We ran HSE06+D3(BJ) on an iodine-for-selenium substitution (ISe) (site 1 of 5) in Nb2S3Se5W2 [Pm, no. 6] (1 in 10) and found that its electronic DOS in a window of about ±0.4 eV centered on the Fermi energy is 0.283 states/eV per atom.
We ran PBEsol on As8Ca3Ni2Pd2Sr [Cm, no. 8] and found that its electronic DOS in a window of about ±0.4 eV centered on the Fermi energy is 0.371 states/eV per atom and its mixing enthalpy with respect to Amm2 Sr2PdNiAs4 and Amm2 Ca2PdNiAs4 is 5.764 meV/atom.
We ran HISS on BiIn2O5 [C2/c, no. 15] (remark: doubtful: the average over energy may be far from the value at the Fermi level itself, and can even change the other way) and found that its electronic DOS in a window of about ±0.4 eV centered on the Fermi energy is 0.174 states/eV per atom.
When neutral gallium on the zinc site (GaZn) in Ga2SrYZn2 [P-3m1, no. 164] (24-atom cell) is calculated with HSE06, the electronic DOS in a window of about ±0.4 eV centered on the Fermi energy is 0.312 states/eV per atom.
When a neutral C interstitial in YNi2Ga [P63/mmc] (32-atom cell) is calculated with r2SCAN+rVV10, the electronic DOS in a window of about ±0.4 eV centered on the Fermi energy is 0.576 states/eV per atom.
When AsCuZr4 [P4/mcc, no. 124] is calculated with HSE12, the electronic DOS in a window of about ±0.4 eV centered on the Fermi energy is 0.605 states/eV per atom.
When a vanadium-for-tin substitution in NiAs-type CuSn [P63/mmc, no. 194] (1 in 16) is calculated with mBEEF, the electronic DOS in a window of about ±0.4 eV centered on the Fermi energy is 0.375 states/eV per atom, the spin polarization near the Fermi level is 13.95 %, the total magnetization of the cell is 3.285 Bohr magnetons and the largest atomic spin magnetic moment is 2.682 Bohr magnetons.
When a selenium-for-oxygen substitution (Se_O) (next to 1 Mo) in vanadyl molybdate [Cm, no. 8] (1 in 20) is calculated with HSE06, the electronic DOS in a window of about ±0.4 eV centered on the Fermi energy is 0.166 states/eV per atom.